First-principles data

Compound & Space group & Case & Functional & Remark & Result \\
\hline
amorphous InGaZnO4 & - & In atom (neighbours O at 2.05, 2.10, 2.13, 2.18 and 2.28 Å; nearest metal Zn at 3.01 Å; 4.69 Å from the defect) at an O vacancy (charge +1; the missing O was bonded to 3 In and 1 Zn; nearest metals Zn at 1.8 Å, In at 2.2 Å, In at 2.4 Å, In at 2.5 Å and Zn at 3.0 Å) & HSE06 on r2SCAN geometries & not checked against measurements; a learned potential made the glass; this method's Ga and In couplings were 30 to 70% too small in two measured radicals; the isotropic part lacks core polarization; this form is never the stable one in HSE06 & Fermi contact term for ¹¹⁵In 58.8 MHz; smallest-magnitude principal value of the ¹¹⁵In hyperfine tensor 56.9 MHz; intermediate-magnitude principal value of the ¹¹⁵In hyperfine tensor 57.2 MHz; ¹¹⁵In HFCC (largest-magnitude principal component) 62.3 MHz \\
N on O's site in amorphous In-Ga-Zn oxide (In:Ga:Zn = 5:1:3) & - & at an O site originally bonded to Zn at 1.91 Å, Zn at 1.98 Å, In at 2.16 Å, In at 2.23 Å, Fermi level at the conduction band minimum, against ½N2 and ½O2 & hybrid DFT (HSE06) & a learned potential made the glass; not checked against measurements, and a related check on crystals missed; a single hole may be bound too weakly; one site in one model & defect formation energy, q = 0 4.93 eV \\
solid Zn(Me)2 & - & P21/c phase, molecular solid, 4 formula units in each primitive cell & r2SCAN+rVV10//rev-vdW-DF2 & the same calculation in rev-vdW-DF2 missed its lab check on differences between like compounds; melting and decomposition are ignored & common logarithm of the equilibrium vapor pressure in Pa at -150 °C -8.5; common logarithm of the equilibrium vapor pressure in Pa at -100 °C -2.2; common logarithm of the equilibrium vapor pressure in Pa at -50 °C 1.2; common logarithm of the equilibrium vapor pressure in Pa at 25 °C 4.2; temperature for a sublimation pressure of 1 Torr 242 K \\
gas-phase reaction HfCpCl3 + Si(OH)2(OSiH3)2 → Hf(OSi(OH)(OSiH3)2)Cl3 + CpH & - & second reactant: a molecular model of a geminal silanol; surface modeled: silica & r2SCAN-D4//ωB97X-D3(BJ) & not checked against measurements; the new group bends back onto the metal, which a surface may not allow & 298 K reaction enthalpy -1.5 kJ mol⁻¹ \\
Co (cobalt) & P6_3/mmc, No. 194 & cleavage along a (0001) plane doped with Al at Co sites, 4.78 Al atoms/nm² (1 per 4 primitive surface cells), charge-neutral supercell, cleaved between atomic layers 1.98 Å apart & RPBE on rescaled PBEsol geometries & the same calculation in PBEsol missed its lab check & change in relaxed work of separation per Al atom (bulk-to-surface segregation energy, negative if embrittling) -0.45 eV; relative shift of the relaxed separation work from the pure-crystal value -8.7 % \\
the gas-phase dissociative ionization e⁻ + SnF4(py) → SnF3(py) + F⁺ + 2 e⁻ & - & py: pyridine & B2GP-PLYP-D3(BJ)//ωB97X-D3(BJ) & not checked against measurements & thermochemical reaction threshold ΔE(0 K) 22.15 eV \\
the reaction CH3CH(CH3)CH3* → CH3CH(CH2)CH3* + H* on Al-terminated Al3Ti(110) & - & - & harmonic transition-state theory on rev-vdW-DF2 & this method missed its lab check on barriers & log10 of the forward rate constant in s⁻¹ at 200 °C -4.2; log10 of the forward rate constant in s⁻¹ at 300 °C -1.3; log10 of the forward rate constant in s⁻¹ at 400 °C 0.7; log10(k_rev/s⁻¹) at 300 °C, per site at unit coverages 3.5; log10 of the reactive sticking probability at 300 °C -13.8 \\
amorphous In-Ga-Zn oxide (In:Ga:Zn = 3:1:1) & - & Zn atom (bonded to 4 O; 3.46 Å from the defect) at an O vacancy holding two H (charge 0; as two H on metals; the missing O was bonded to 1 In and 3 Zn; nearest metals Zn at 1.9 Å, Zn at 2.1 Å, In at 2.1 Å, Zn at 2.8 Å and Zn at 3.3 Å) & LAK on r2SCAN geometries & such values missed their lab check; a learned potential made the glass & ⁶⁷Zn NMR quadrupolar coupling parameter C_Q 46.7 MHz \\
gas-phase ion-pair formation e⁻ + allyl → CH2=C=CH2⁺ + H⁻ + e⁻ & - & parent molecule: allyl radical & ωB97M-V//ωB97X-D3(BJ) & not checked against measurements & thermochemical reaction threshold ΔE(0 K) 11.05 eV \\
Si3N4 on the polar faces of Al0.25Ga0.75N & - & mean line of the regular N atoms inside the Al0.25Ga0.75N in a stack & HSE06 ΔSCF & one small model of the interface & N 1s binding energy relative to the Al0.25Ga0.75N VBM, calibrated to one measured peak 395.01 eV \\
c-silicon & - & (Au_Si + B_Si) complex, charge 0, spin 1, about C1 symmetry, nucleus: Si with 4 Si at 2.35 to 2.39 Å, 3.6 Å from the atom with the most spin, mean of 2 alike & PBEsol on HSE06 geometries & the ground state is unsure & net unpaired spin inside the atomic Voronoi polyhedron 0.044 electrons \\
the gas-phase ion-pair formation e⁻ + HfCl3(SMe) → HfCl2(SMe)⁺ (rearranged) + Cl⁻ + e⁻ & - & - & r2SCAN-D4//ωB97X-D3(BJ) & not checked against measurements & thermochemical reaction threshold ΔE(0 K) 8.92 eV \\
reaction Sc(CH3CH(CH2)CH3)Cl2* → Sc(CH3C(CH2)CH3)Cl2* + H* on Al/Sc-terminated Al3Sc(111) & - & - & r2SCAN+rVV10//rev-vdW-DF2 & the same calculation in rev-vdW-DF2 missed its lab check; the barrier may be too low, as DFT didn't follow the whole path & activation barrier relative to the adsorbed reactant 0.58 eV \\
LiAl (lithium aluminide) & Fd-3m, No. 227 & point defect V_Al & LAK + defect scattering theory & not checked against measurements; may not be converged with the cell's size; a host atom left its site as it relaxed & specific residual resistivity (dilute limit) 197 μΩ cm per at.% \\
substitutional Sn at a top-layer Si site of the Si-terminated PtSi(011) surface & - & b < a < c setting & rev-vdW-DF2 & this method missed its lab check on pure metals & formation energy of substitutional Sn on the Si site (relative to bulk solid α-Sn and Si) -0.62 eV; segregation energy ΔE_seg referenced to a like site 5.1 Å beneath the surface (negative values favour this site) -1.53 eV \\
wurtzite AlN with 33.3% Y on the cation sublattice & - & stress-free, one Al32Y16N48 SQS, homogeneous ferroelectric reversal along the path through the layered-hexagonal nonpolar reference & DFT (r2SCAN) & - & half of the polarisation reversal 2P_s along the c-axis 105.7 μC/cm² \\
substitutional Al at a top-layer Si site of the Si-terminated ZrSi2(021) surface & - & axes c < a < b & BEEF-vdW on rescaled rev-vdW-DF2 geometries & the same calculation in rev-vdW-DF2 missed its lab check on pure metals & substitution energy of Al for Si relative to bulk Al and bulk Si 0.53 eV; segregation energy ΔE_seg referenced to a like site 5.6 Å beneath the surface (negative values favour this site) 0.01 eV \\
cadmoselite (cadmium selenide) & - & point defect Br_Se & DD-RSH-CAM & this method missed its lab check & maximum stable charge state 1 e; lowest stable charge state 0.00 e \\
InNi2Zr2 & P4/mbm, No. 127 & r2SCAN-relaxed structure & HSE06 + Boltzmann transport with a constant mean free path & not checked against measurements & three-axis average of the transverse orbital MR at a field-mean free path product of 100 T nm 1.2 %; three-axis average of the transverse orbital MR at a field-mean free path product of 1000 T nm 29 %; longitudinal Lorentz-force magnetoresistance Δρ/ρ0 (three-axis mean, B × mean free path = 100 T nm) 0.75 %; longitudinal Lorentz-force magnetoresistance Δρ/ρ0 (three-axis mean, B × mean free path = 1000 T nm) 18 % \\
F substituting for O in a stack of amorphous SiO2 sandwiched between Mo(110) electrodes, with 1.8 nm⁻² of excess O & - & 3.2 Å from the electrode's outer plane at interface 1, in the amorphous SiO2, at a site bonded to 2 Mo + 1 Si, 8.9×10¹³ per cm² & DFT (r2SCAN) & one site in one model; the defect moves or rebonds away from this site; includes another atom's leaving its site; includes a wider rearrangement of the stack; only its sign was checked against measurements & electron injection barrier shift (positive = EWF increase) 0.31 eV \\
pristine NiAl (110) facet & - & surface Al atom (bonded to 6 Ni and 2 Al, and to 2 F and N of the adsorbate; 0.4 Å above the adsorbate-free surface's top heavy atom) beside reacted NF3 (split into N (on Al and Ni) and 3 × F (on Al)), adsorbate coverage of 1.08 per nm² & RPBE ΔSCF on r2SCAN+rVV10 geometries & its lab check passed, but had no case like this; other products may be lower & Al 2p3/2 binding energy shift relative to the substrate peak 1.55 eV \\
4H-silicon carbide & - & (B_C + O_i) complex, 4H polytype, charge +2, spin 1/2, on the quasi-cubic site of C, about Cs symmetry, nucleus: Si with 4 C at 1.88 to 1.90 Å, 2.91 Å from the atom with the most spin & hybrid DFT (HSE06) & the isotropic part lacks core polarization & Fermi-contact hyperfine coupling a for silicon-29 7.72 MHz; ²⁹Si anisotropic hyperfine parameter b (with A∥ = a + 2b) -2.29 MHz \\
clean W(110) & - & O atom (in OH; bonded to H, and to 2 W of the surface) of reacted MeSO3H (split into CH3O2S (on W) and OH (on W)), adsorbate coverage of 0.88 per nm² & r2SCAN+rVV10 & other products may be lower & internuclear distance of the oxygen-hydrogen bond 0.97 Å; minimum adsorbate–substrate bond length d(O–W) 2.14 Å; O-W bond length to surface (max) 2.16 Å; height relative to the topmost heavy atom of the surface before adsorption 1.7 Å \\
gas-phase reaction TaF4(OiPr) → TaHF4 + Me2CO & - & - & ωB97M-V & not checked against measurements; the saddle lies below the separated products & ΔH^‡(298 K), single step 155.8 kJ mol⁻¹; one-step Gibbs energy of the transition state relative to the reactants at 298 K and 1 bar 164 kJ mol⁻¹; one-step Gibbs energy of the transition state relative to the reactants at 500 K and 1 bar 167 kJ mol⁻¹; one-step Gibbs energy of the transition state relative to the reactants at 700 K and 1 bar 171 kJ mol⁻¹; activation entropy ΔS‡ at T = 298 K and p = 1 bar for a single step -26 J/(mol K) \\
amorphous SiO2 with 4.1×10¹⁴ OH/cm² & - & reaction O-H* + RuCp2 → O-Ru(C5H5)* + CpH (RuCp2 = bis(cyclopentadienyl)ruthenium), 1.45 nm² supercell, gas pressure 10 Pa & transition-state theory on optB88-vdW//r2SCAN+rVV10 & r2SCAN+rVV10 missed its lab check on sticking probabilities; one patch of a glass that a learned potential made; the reference surface relaxed to a lower form; the slab has a lower form & log10 γ (γ = reaction probability per collision) at 250 °C -11.6 \\
gaseous IrClBr3⁺ & - & singlet, cation of: tribromochloroiridium & B2GP-PLYP-D3(BJ)//ωB97X-D3(BJ) & - & singlet-to-triplet electronic energy change 0.46 eV \\
AlPt & P2_13, No. 198 & freestanding 1.2-nm-diameter nanowire oriented along the [100] direction, 38 atoms/cell, cell formula Al19Pt19 & DFT (r2SCAN) & this method missed its lab check on elements' work functions & electron work function 4.77 eV \\
gaseous WCl(NH2) & - & name: amidochlorotungsten & r2SCAN-D4//ωB97X-D3(BJ) & a ground state's spin is unsure & triplet–quintet electronic energy gap, E(triplet) − E(quintet) 0.61 eV \\
one Mn atom on free-standing monolayer 1H-WSe2 with one Se vacancy in the upper face & - & where it lands from above, in a periodic sheet of 80 atoms & HSE06+rVV10 on r2SCAN+rVV10 geometries & - & top filled electronic level, measured from the vacuum level on the side where the atom sits -5.31 eV; LUMO energy relative to the vacuum level on the atom's side -3.67 eV \\
reaction MoH2Cp2* → MoHCp2* + H* on Mo(110) precovered with 11.4 H per nm² & - & slab cell with a surface area of 1.75 nm² & rev-vdW-DF2 & - & Mo-H bond length in the transition state (breaking bond) 2.43 Å; abs(ν_imag) at the TS, rigid slab 391 1/cm; total net Bader charge of the adsorbed species in the TS geometry -1.40 e; ΔE_ZPE‡ for the forward reaction -0.06 eV \\
reaction in which Br2 in water oxidizes the gallium–phosphorus bond of the GaP model cluster GaCl2(H2O)-PH2 & - & explicit solvation by 3 extra waters, 1 molar etchant, oxidation in more than one elementary step & ωB97M-V/SMD//B3LYP-D4 & this method missed its lab check; the change with temperature is unreliable; the metal has fewer neighbors than in many solids, so may react far more easily than its film; the metal may hold too few waters; ωB97M-V's barriers on metals are below measured ones & ΔG‡ at 80 °C (maximum rise in G from the reactants or any prior minimum) 48.1 kJ mol⁻¹; log10 of the reaction rate per bond in 1/s from the Eyring equation at 80 °C with 1 M etchant 5.7 \\
a free-standing (100) film of 8 cation layers cut from polar orthorhombic (Pca21) ZrO2 & - & polar axis c, in-plane lattice relaxed, with areas as cut, bare & r2SCAN+rVV10 & not checked against measurements & polymorph energy of the bulk from which the slab was cut, measured from the monoclinic (P21/c) bulk 34.8 meV per cation \\